First-principles data

| compound | symmetry | functional | low-frequency dielectric constant |
|---|---|---|---|
| HoP₅ | P2₁/m, #11 | r²SCAN | 13.6 |
| CuAuF₅ | P-1, #2 | r2SCAN and HSE06 | 4.7 |
| K₂TcF₆ | P-3m1, #164 | r2SCAN and HSE06 | 6.7 |
| ordered Mg₀.₇₅Cd₀.₂₅Se | P-43m, #215 | r2SCAN and r2SCAN+rVV10 | 7.3 |